Calculated properties

orthorhombic HgZn₄S₃Se₂ (space group Imm2) / r2SCAN+SOC (remark: doubtful: it includes the strain energy of another functional's geometry) / E_f -0.77 eV per atom
MgHgS2 (space group Cm) / PET-OMAD-S (machine-learned potential) / E_f -0.78 eV per atom
SrSnS2 (space group Cm) / MS2 (remark: doubtful: it includes the strain energy of another functional's geometry) / E_f -1.38 eV per atom
Lu2TiO5 (space group Cmcm) / r2SCAN / E_f -3.64 eV per atom